BaCaSe6 [Amm2] by r²SCAN+rVV10 (remark: doubtful: the cell and its end members may not have kept one structure) → mixing energy relative to BaSe₃ and CaSe₃ in the Cmcm structure 28.67 meV per atom